Relaxed structures from a DFT study of K on Zn's site in Zn2SnO4 (P4122)

They can include metastable forms and reference structures, such as a clean host or a free molecule. Learned potentials proposed many of the starting structures, and made any amorphous part.

A periodic cell (KO64Sn16Zn31, charge -1), relaxed in DD-RSH-CAM with forces of up to 0.15 eV/Å left:
112
Lattice="6.133 6.133 -8.6148 6.133 -6.133 -8.6148 -6.133 6.133 -8.6148" pbc="T T T"
Zn 4.676 6.11 -23.725
O 4.542 3.197 -21.647
O 4.549 6.04 -21.585
Zn 6.112 4.677 -21.51
O 7.752 3.11 -21.418
O 2.927 4.546 -19.492
Sn 7.576 3.044 -19.378
O 6.196 4.505 -19.385
O 2.937 1.594 -19.314
O 6.215 1.563 -19.343
O 9.05 1.561 -19.282
O 2.932 7.729 -19.281
Zn 4.578 4.584 -18.301
O 1.611 0.089 -17.291
O 7.697 0.08 -17.278
Sn 3.121 1.449 -17.277
O 1.632 2.931 -17.338
O 7.695 2.919 -17.335
O 1.582 6.225 -17.279
O 1.597 9.066 -17.336
O 4.59 0.075 -17.244
O 10.638 0.059 -17.235
Zn 6.143 1.393 -17.232
Sn 9.178 1.442 -17.242
O 4.584 2.961 -17.171
O 4.556 6.232 -17.185
Sn 3.069 7.586 -17.232
Zn 7.675 4.571 -16.183
Zn 1.554 4.575 -16.148
O -0.349 1.548 -15.354
O 3.452 1.543 -15.314
O 9.246 1.617 -15.204
O 3.213 7.719 -15.189
Zn 4.761 0.018 -15.082
O 6.104 1.599 -15.13
Sn 4.727 3.078 -15.104
O -0.109 4.543 -15.059
Zn -1.388 6.129 -15.088
Zn 4.732 6.138 -15.08
O -0.091 7.708 -15.137
Sn -1.447 9.196 -15.085
O 6.036 -1.571 -15.02
O 9.333 -1.593 -14.971
O 3.21 4.536 -14.969
O 6.057 4.58 -15.033
O -0.093 10.681 -15.035
O 3.195 -1.614 -14.946
K 1.524 1.521 -14.007
Zn 7.683 1.552 -13.995
Zn 1.554 7.68 -14.012
O -1.611 3.192 -13.056
O 4.576 -2.96 -13.019
O 4.537 3.208 -13.036
O -1.571 6.037 -12.983
O 4.58 6.056 -12.973
Sn 3.087 -1.521 -12.875
Zn 6.13 -1.389 -12.915
Sn 9.198 -1.447 -12.92
O 4.544 -0.107 -12.946
O 7.709 -0.092 -12.868
Sn 3.077 4.724 -12.901
Zn 6.139 4.732 -12.924
Zn 0.018 4.759 -12.922
O 1.6 6.104 -12.875
O 7.731 -2.932 -12.819
O 7.72 3.21 -12.818
O 1.551 -0.349 -12.65
O 1.543 3.449 -12.692
Zn -1.537 1.555 -11.856
Zn 4.575 1.554 -11.855
Zn -1.529 7.672 -11.853
Zn 4.571 7.672 -11.819
O -3.2 4.536 -10.882
Sn 7.591 -3.066 -10.763
O 2.975 -1.687 -10.83
O 6.236 -1.579 -10.813
Zn 7.532 0 -10.769
Sn 7.587 3.068 -10.772
O 0.076 4.588 -10.762
O 2.961 4.583 -10.835
O 6.235 4.555 -10.819
Zn 1.394 6.142 -10.775
O 6.231 -4.555 -10.715
Zn 1.361 -0.029 -10.732
O 0.091 1.61 -10.712
O 2.932 1.631 -10.663
O 6.227 1.581 -10.726
Sn 1.45 3.12 -10.729
Zn 4.586 -1.548 -9.696
Zn -1.551 4.582 -9.696
Zn 4.585 4.576 -9.706
Zn 6.104 -4.773 -8.659
O 1.58 0.096 -8.675
O 1.595 2.938 -8.689
O 4.448 -3.159 -8.563
O 4.556 0.1 -8.575
Zn -0.004 1.41 -8.62
Zn 6.134 1.398 -8.621
Sn 3.07 1.456 -8.625
O -1.596 2.934 -8.508
O 4.548 2.927 -8.514
Zn -4.576 4.596 -7.531
Zn 1.54 4.604 -7.536
O 3.202 1.597 -6.571
Sn 4.612 -3.048 -6.516
O -0.087 1.587 -6.517
Sn -1.453 3.071 -6.459
O 3.176 -1.561 -6.366
Zn 1.548 1.547 -5.388
Sn 3.072 -1.455 -4.315
O 1.588 -0.087 -4.258
Zn 1.412 -0.005 -2.154

A periodic cell (KO64Sn16Zn31, net moment 1 μB), relaxed in DD-RSH-CAM:
112
Lattice="6.133 6.133 -8.6148 6.133 -6.133 -8.6148 -6.133 6.133 -8.6148" pbc="T T T"
O 4.55 3.197 -21.642
O 4.551 6.043 -21.611
Sn 3.07 4.676 -21.522
Zn 6.124 4.67 -21.507
O 7.75 3.119 -21.412
O 2.938 4.545 -19.485
Sn 7.589 3.053 -19.377
O 6.205 4.509 -19.384
O 2.943 1.592 -19.304
O 6.231 1.567 -19.327
O 9.069 1.561 -19.275
O 2.932 7.729 -19.284
Zn 4.588 4.585 -18.291
O 1.598 0.102 -17.282
O 7.716 0.078 -17.263
Sn 3.125 1.446 -17.266
O 1.603 2.907 -17.34
O 7.724 2.925 -17.327
O 1.583 6.22 -17.28
O 1.596 9.064 -17.335
O 4.59 0.074 -17.233
O 10.677 0.092 -17.181
Zn 6.142 1.389 -17.225
Sn 9.175 1.444 -17.248
O 4.58 2.956 -17.163
O 4.556 6.234 -17.185
Sn 3.068 7.585 -17.233
Zn 1.565 4.577 -16.162
Zn 7.628 4.598 -16.195
O -0.379 1.508 -15.401
O 3.429 1.544 -15.294
O 9.305 1.609 -15.198
O 3.213 7.72 -15.189
Zn 10.709 -0.116 -15.103
Zn 4.755 0.018 -15.071
O 6.109 1.602 -15.129
Sn 4.719 3.073 -15.096
O -0.115 4.506 -15.061
Zn 4.727 6.142 -15.082
Zn -1.378 6.154 -15.072
O -0.078 7.704 -15.131
Sn -1.44 9.178 -15.075
O 6.033 -1.569 -15.02
O 3.2 4.528 -14.967
O 6.042 4.581 -15.03
O -0.108 10.689 -15.038
O 3.189 -1.611 -14.946
K 1.443 1.529 -14.047
Zn 7.676 1.553 -13.979
Zn 1.569 7.681 -14.003
O -1.619 3.187 -13.085
O 4.57 -2.95 -13.027
O 4.543 3.213 -13.031
O -1.564 6.031 -12.98
O 4.575 6.053 -12.979
Sn 3.086 -1.511 -12.873
Zn 6.135 -1.387 -12.92
O 4.549 -0.107 -12.946
O 7.723 -0.092 -12.869
Sn -3.069 4.696 -12.909
Sn 3.079 4.719 -12.898
Zn 6.135 4.736 -12.922
Zn 0.025 4.758 -12.907
O 1.599 6.095 -12.871
O 7.74 -2.93 -12.821
O 7.731 3.215 -12.814
O 1.556 -0.324 -12.664
O 1.552 3.431 -12.692
Zn 4.574 1.554 -11.856
Zn 4.567 7.68 -11.86
Zn -1.548 1.548 -11.846
Zn -1.516 7.673 -11.84
O -3.195 4.537 -10.875
O 6.24 -4.552 -10.772
Sn 7.606 -3.06 -10.776
O 2.989 -1.689 -10.826
O 6.246 -1.581 -10.814
Zn 7.533 0.005 -10.769
Sn 7.584 3.067 -10.768
O 0.082 4.588 -10.763
O 2.968 4.589 -10.824
O 6.238 4.564 -10.81
Zn 1.4 6.139 -10.774
Zn 1.357 -0.015 -10.738
O 0.088 1.615 -10.723
O 2.937 1.632 -10.657
O 6.225 1.583 -10.723
Sn 1.457 3.116 -10.725
Zn 4.602 -1.538 -9.705
Zn -1.542 4.578 -9.684
Zn 4.595 4.566 -9.696
Zn 6.117 -4.769 -8.795
O 1.574 0.103 -8.682
O 1.596 2.932 -8.691
O 4.558 0.089 -8.559
Zn -0.007 1.417 -8.62
Zn 6.138 1.395 -8.624
Sn 3.071 1.451 -8.623
O 4.508 -3.197 -8.537
O -1.597 2.931 -8.508
O 4.55 2.926 -8.504
Zn -4.577 4.586 -7.534
Zn 1.519 4.584 -7.536
O 3.21 1.589 -6.567
Sn 4.532 -2.965 -6.517
O -0.088 1.59 -6.516
Sn -1.455 3.074 -6.463
O 3.132 -1.523 -6.364
O 3.184 4.514 -6.351
Zn 1.543 1.551 -5.391
O 1.585 -0.081 -4.254
Zn 1.433 -0.008 -2.165

A periodic cell (KO64Sn16Zn31, charge +1), relaxed in DD-RSH-CAM with forces of up to 0.11 eV/Å left:
112
Lattice="6.133 6.133 -8.6148 6.133 -6.133 -8.6148 -6.133 6.133 -8.6148" pbc="T T T"
O 6.04 4.563 -23.625
O 4.56 3.212 -21.643
O 4.572 6.038 -21.606
Zn 6.087 4.612 -21.506
O 7.741 3.136 -21.419
O 2.94 4.549 -19.492
Sn 7.582 3.042 -19.373
O 6.205 4.519 -19.41
O 2.939 1.597 -19.305
O 6.223 1.569 -19.338
O 9.061 1.575 -19.28
O 2.936 7.727 -19.284
Zn 4.569 4.593 -18.284
O 1.591 0.102 -17.282
O 7.707 0.086 -17.276
Sn 3.115 1.447 -17.264
O 1.603 2.916 -17.342
O 7.701 2.93 -17.338
O 1.585 6.222 -17.281
O 1.598 9.066 -17.336
O 4.582 0.076 -17.234
O 10.652 0.08 -17.221
Zn 6.13 1.393 -17.224
Sn 9.166 1.458 -17.244
O 4.575 2.959 -17.168
O 4.563 6.238 -17.186
Zn 0.011 7.53 -17.24
Sn 3.069 7.584 -17.234
Zn 1.564 4.579 -16.154
Zn 7.65 4.584 -16.167
O -0.374 1.517 -15.415
O 3.42 1.543 -15.291
O 9.268 1.615 -15.205
O 3.217 7.724 -15.188
Zn 10.745 -0.056 -15.112
Zn 4.749 0.019 -15.084
O 6.097 1.596 -15.134
Sn 4.715 3.073 -15.097
O -0.108 4.515 -15.061
Zn -1.38 6.138 -15.085
Zn 4.738 6.139 -15.082
O -0.082 7.711 -15.134
Sn -1.439 9.188 -15.089
O 6.033 -1.563 -15.015
O 9.343 -1.586 -14.97
O 3.206 4.532 -14.964
O 6.046 4.575 -15.026
O 3.19 -1.617 -14.934
K 1.437 1.502 -13.997
Zn 7.669 1.565 -13.987
Zn 1.563 7.671 -14.025
O -1.607 3.18 -13.078
O 4.585 -2.969 -13.022
O 4.535 3.21 -13.032
O -1.558 6.027 -12.982
O 4.583 6.053 -12.974
Sn 3.117 -1.553 -12.877
Zn 6.143 -1.384 -12.923
Sn 9.195 -1.44 -12.914
O 4.522 -0.112 -12.937
O 7.717 -0.085 -12.872
Sn -3.06 4.686 -12.922
Zn 0.019 4.749 -12.917
Sn 3.087 4.725 -12.9
Zn 6.145 4.734 -12.926
O 1.597 6.099 -12.873
O 7.746 -2.926 -12.824
O 7.73 3.216 -12.816
O 1.553 3.442 -12.694
O 1.524 -0.37 -12.64
Zn 4.581 1.564 -11.851
Zn -1.544 1.557 -11.842
Zn -1.533 7.655 -11.843
Zn 4.582 7.659 -11.837
O -3.195 4.535 -10.881
Sn 7.604 -3.059 -10.774
O 2.96 -1.659 -10.832
O 6.24 -1.581 -10.827
Zn 7.532 0.006 -10.764
Sn 7.588 3.065 -10.771
O 0.079 4.583 -10.767
O 2.963 4.588 -10.828
O 6.242 4.561 -10.818
Zn 1.394 6.134 -10.772
O 6.236 -4.558 -10.725
Zn 1.381 -0.024 -10.68
O 0.108 1.595 -10.727
O 2.922 1.613 -10.666
O 6.226 1.583 -10.725
Sn 1.455 3.119 -10.723
Zn 4.605 -1.524 -9.702
Zn -1.552 4.581 -9.69
Zn 4.603 4.561 -9.719
Zn 6.107 -4.746 -8.73
O 1.578 0.1 -8.667
O 1.601 2.937 -8.69
O 4.471 -3.169 -8.566
O 4.557 0.104 -8.569
Zn -0.005 1.421 -8.614
Sn 3.074 1.461 -8.62
O -1.592 2.93 -8.509
O 4.55 2.936 -8.511
Zn -4.572 4.588 -7.544
Zn 1.527 4.599 -7.537
O 3.213 1.602 -6.566
Sn 4.577 -3.013 -6.523
O -0.08 1.588 -6.52
Sn -1.443 3.068 -6.469
O 3.163 -1.546 -6.368
Zn 1.549 1.544 -5.389
O 1.594 -0.083 -4.254
Zn 1.434 -0.011 -2.159

A periodic cell (KO64Sn16Zn31, charge +1, net moment 2 μB), relaxed in DD-RSH-CAM with forces of up to 0.22 eV/Å left:
112
Lattice="6.133 6.133 -8.6148 6.133 -6.133 -8.6148 -6.133 6.133 -8.6148" pbc="T T T"
O 4.523 3.18 -21.649
O 4.556 6.028 -21.608
Zn 6.028 4.569 -21.518
O 7.744 3.18 -21.414
Zn 4.578 7.682 -20.461
O 2.937 4.545 -19.493
Sn 7.589 3.049 -19.364
O 6.24 4.553 -19.446
O 2.939 1.593 -19.307
O 6.226 1.585 -19.343
O 9.077 1.593 -19.289
O 2.93 7.729 -19.285
Zn 4.58 4.596 -18.301
O 1.603 0.096 -17.274
O 7.718 0.092 -17.278
Sn 3.121 1.45 -17.272
Sn 9.18 1.456 -17.256
O 1.601 2.911 -17.345
O 7.726 2.944 -17.332
O 1.584 6.219 -17.283
O 1.597 9.062 -17.335
O 4.593 0.081 -17.234
O 10.684 0.106 -17.175
Zn 6.143 1.397 -17.227
O 4.586 2.963 -17.177
O 4.565 6.236 -17.195
Zn 0.009 7.528 -17.238
Sn 3.069 7.579 -17.234
Zn 1.566 4.577 -16.163
Zn 7.636 4.595 -16.157
Zn 1.55 10.709 -16.159
O -0.36 1.511 -15.387
O 3.42 1.55 -15.299
O 9.312 1.611 -15.206
O 3.216 7.727 -15.188
Zn 10.702 -0.108 -15.103
Zn 4.757 0.024 -15.091
O 6.106 1.601 -15.135
Sn 4.716 3.075 -15.101
O -0.109 4.511 -15.061
Zn 4.731 6.138 -15.084
Zn -1.376 6.157 -15.07
O -0.077 7.714 -15.13
Sn -1.451 9.178 -15.09
O 6.027 -1.563 -15.022
O 3.202 4.53 -14.97
O 6.041 4.576 -15.022
O -0.105 10.687 -15.013
O 3.185 -1.618 -14.921
K 1.476 1.481 -14.006
Zn 7.678 1.566 -13.988
Zn 1.568 7.677 -14.016
O -1.618 3.183 -13.084
O 4.532 3.201 -13.034
O -1.562 6.025 -12.983
O 4.577 6.039 -12.983
Sn 3.17 -1.589 -12.877
Sn 9.182 -1.451 -12.917
Zn 6.158 -1.375 -12.935
O 4.513 -0.11 -12.944
O 7.718 -0.079 -12.874
Sn -3.069 4.692 -12.902
Sn 3.077 4.713 -12.902
Zn 6.139 4.73 -12.92
Zn 0.026 4.756 -12.914
O 1.603 6.105 -12.869
O 7.73 -2.924 -12.824
O 7.729 3.214 -12.817
O 1.551 3.419 -12.705
O 1.514 -0.356 -12.622
Zn 4.577 1.566 -11.842
Zn 4.596 7.634 -11.849
Zn -1.535 7.651 -11.844
O 2.953 -1.629 -10.853
O -3.197 4.535 -10.869
O 6.247 -4.558 -10.763
Sn 7.599 -3.06 -10.778
O 6.233 -1.578 -10.829
Zn 7.53 0.008 -10.767
Sn 7.581 3.068 -10.771
O 0.082 4.591 -10.769
O 2.964 4.586 -10.827
O 6.238 4.564 -10.808
Zn 1.397 6.142 -10.778
O 0.099 1.601 -10.731
O 2.913 1.6 -10.656
O 6.221 1.582 -10.722
Sn 1.452 3.12 -10.734
Zn 1.366 -0.001 -10.604
Zn 4.609 -1.527 -9.695
Zn -1.545 4.586 -9.694
Zn 4.597 4.579 -9.703
Zn 6.133 -4.771 -8.786
O 1.595 2.937 -8.698
O 1.578 0.113 -8.627
O 4.557 0.097 -8.561
Zn -0.01 1.435 -8.607
Sn 3.078 1.464 -8.608
O 4.503 -3.182 -8.538
O -1.596 2.933 -8.52
O 4.548 2.937 -8.514
Zn 1.519 4.596 -7.547
O 3.209 1.594 -6.563
Sn 4.543 -2.963 -6.514
O -0.083 1.587 -6.52
Sn -1.44 3.065 -6.486
O 3.141 -1.522 -6.357
O 3.182 4.521 -6.357
Zn 1.545 1.544 -5.386
O -1.523 3.139 -4.416
O 1.589 -0.083 -4.254
Zn 1.438 -0.013 -2.166

A periodic cell (KO64Sn16Zn31, net moment 1 μB), relaxed in HSE06 with forces of up to 0.19 eV/Å left:
112
Lattice="6.133 6.133 -8.6148 6.133 -6.133 -8.6148 -6.133 6.133 -8.6148" pbc="T T T"
Zn 4.688 6.121 -23.724
O 6.064 4.558 -23.627
O 4.537 3.194 -21.644
O 4.57 6.04 -21.581
Zn 6.047 4.59 -21.519
O 7.729 3.149 -21.427
O 2.929 4.561 -19.494
O 6.196 1.576 -19.353
Sn 7.587 3.022 -19.369
O 6.211 4.54 -19.434
O 2.934 1.592 -19.33
O 9.066 1.563 -19.298
O 2.933 7.721 -19.297
Zn 4.549 4.599 -18.306
O 1.614 0.075 -17.289
O 7.696 0.075 -17.293
Sn 3.121 1.451 -17.284
O 1.627 2.938 -17.343
O 7.691 2.929 -17.332
O 1.581 6.207 -17.284
O 1.589 9.065 -17.329
O 10.653 0.048 -17.23
O 4.591 0.063 -17.242
Zn 6.139 1.383 -17.229
Sn 9.191 1.436 -17.238
O 4.605 2.974 -17.202
O 4.573 6.225 -17.199
Sn 3.07 7.578 -17.237
Zn 1.562 4.567 -16.151
Zn 7.688 4.562 -16.156
O -0.304 1.551 -15.348
O 3.437 1.552 -15.31
O 9.258 1.609 -15.192
O 3.212 7.719 -15.182
Zn 4.765 0.027 -15.096
O 6.111 1.594 -15.135
Sn 4.732 3.084 -15.114
O -0.09 4.557 -15.063
Zn -1.376 6.137 -15.09
Zn 4.747 6.14 -15.085
O -0.076 7.717 -15.142
Sn -1.446 9.206 -15.101
O 6.043 -1.554 -15.022
O 9.331 -1.573 -14.991
O 3.216 4.553 -14.987
O 6.073 4.587 -15.031
O 3.176 -1.601 -14.932
K 1.537 1.445 -13.964
Zn 7.686 1.574 -13.998
Zn 1.556 7.678 -14.032
O -1.603 3.19 -13.051
O 4.6 -2.987 -13.012
O 4.536 3.203 -13.035
O -1.562 6.052 -12.99
O 4.586 6.062 -12.981
Sn 3.137 -1.573 -12.869
Zn 6.139 -1.359 -12.931
Sn 9.182 -1.428 -12.934
O 4.498 -0.087 -12.946
O 7.697 -0.061 -12.872
Sn 3.073 4.727 -12.91
Zn 6.144 4.742 -12.927
Zn 0.018 4.77 -12.937
O 1.597 6.126 -12.875
O 7.714 -2.917 -12.839
O 7.712 3.216 -12.83
O 1.532 3.433 -12.726
O 1.482 -0.37 -12.586
Zn -1.547 1.562 -11.861
Zn -1.549 7.662 -11.86
Zn 4.573 1.576 -11.849
Zn 4.592 7.642 -11.817
O -3.203 4.545 -10.875
Sn 7.577 -3.058 -10.775
O 2.945 -1.641 -10.827
O 6.209 -1.566 -10.833
Zn 7.518 0.006 -10.767
Sn 7.576 3.07 -10.776
O 0.054 4.592 -10.777
O 2.956 4.584 -10.835
O 6.219 4.564 -10.826
Zn 1.377 6.135 -10.782
O 6.222 -4.561 -10.711
O 0.089 1.587 -10.725
O 2.909 1.596 -10.683
O 6.206 1.578 -10.726
Sn 1.437 3.123 -10.744
Zn 1.363 -0.024 -10.625
Zn 4.596 -1.538 -9.684
Zn -1.564 4.581 -9.705
Zn 4.584 4.579 -9.717
Zn 6.119 -4.786 -8.66
O 1.585 2.943 -8.693
O 4.456 -3.151 -8.577
O 1.575 0.087 -8.642
O 4.558 0.096 -8.579
Zn -0.006 1.428 -8.611
Zn 6.14 1.385 -8.624
Sn 3.072 1.464 -8.623
O -1.589 2.939 -8.522
O 4.556 2.936 -8.535
Zn -4.578 4.584 -7.551
Zn 1.541 4.608 -7.548
O 3.204 1.601 -6.565
Sn 4.634 -3.046 -6.518
O -0.069 1.588 -6.522
Sn -1.442 3.071 -6.471
O 3.185 -1.551 -6.378
Zn 1.555 1.554 -5.387
Sn 3.073 -1.444 -4.315
O 1.587 -0.067 -4.262
Zn 1.407 -0.006 -2.159
